DFT results

K3VO4 (I-42m, #121), biaxially strained by -1% in the (001) plane by GGA-PBEsol -> energy relative to the unstrained cell 0.448 meV/atom, mean in-plane stress, positive in tension -0.376 GPa